- ZrTe(10-10) [P-6m2]/MoP(0001) [P-6m2]: r2SCAN+rVV10 interfacial work of separation 2.35 J/m^2, minimum interfacial distance 2.66 Å, junction contact potential 0.37 eV
- TiPt3–Ge(001) interface: r²SCAN interfacial energy 0.20 J/m^2
- crystalline Ru deposited on Al2O3, interfacial oxygen 2 nm⁻²: r2SCAN with HSE06 band edges (remark: a learned potential made the glass; doubtful) p-SBH 3.536 eV
- KTaO3/K0.5Ag0.5TaO3 on KTaO3(001): a dielectric-dependent hybrid + spin-orbit coupling valence band offset (KTaO3 relative to K0.5Ag0.5TaO3) -0.275 eV, calculated bandgap of KTaO3 3.775 eV, calculated bandgap of K0.5Ag0.5TaO3 3.576 eV
- R-3m As(0001) on I-42d CuAlS2(101): r2SCAN+rVV10 minimum interfacial distance 2.38 Å, interface dipole barrier -0.42 eV
- crystalline NbSc on amorphous Al2O3 with 4.5 O/nm² between them: r²SCAN (remark: a learned potential made the glass) metal work function after separation from the dielectric 3.070 eV, unrelaxed interfacial separation energy per unit area 3.111 J/m^2
- LaPd3(110) [Pm-3m]/La2O2Te(103) [I4/mmm]: r2SCAN+rVV10 minimum interfacial distance 2.13 Å, interface dipole barrier 1.20 eV
- VGe2 on Si(110): r²SCAN interfacial energy 0.81 J/m^2
- Pd(111) on BiOCl(001) (matlockite structure): r2SCAN+rVV10 (remark: this method failed a lab check: a work of adhesion's change between two substrates) interfacial work of separation 0.60 J/m^2, adhesion energy Wad (capped at twice the metal's surface energy) 0.60 J/m^2, θc 133 degrees
- BN(110) [F-43m]/GeTe(110) [Fm-3m] interface: r2SCAN+rVV10 with HSE06 band edges valence band offset (BN relative to GeTe) -3.44 eV, conduction band offset (BN relative to GeTe) 2.07 eV
- CoGe(100) [C2/m]/BaBiO3(111) [C2/m]: r2SCAN+rVV10 minimum interfacial distance 1.81 Å, interface dipole barrier 0.24 eV
- AuGa–InGaP2(110) interface: r2SCAN with HSE06 band edges (remark: this method failed its lab check) n-SBH 1.10 eV, p-SBH 0.63 eV
- La(001)/Sr-terminated SrHfO3(010) stack: r2SCAN+rVV10 with HSE06 band edges n-SBH 0.92 eV
- Sr2PdO3(001) [Immm] with a Ti3Se4(10-10) [P63/m] overlayer: r2SCAN+rVV10 with HSE06 band edges (remark: this method failed a lab check: a barrier's change between two metals on one substrate) n-SBH 0.44 eV, p-SBH 1.59 eV
- MoO2(101) [P42/mnm]/HfO2(210) [Pca21]: r2SCAN+rVV10 minimum interfacial distance 2.05 Å, interface dipole barrier -0.39 eV
- Ag(001) on Si2N2O(010) (sinoite structure): r2SCAN+rVV10 with HSE06 band edges n-SBH 4.12 eV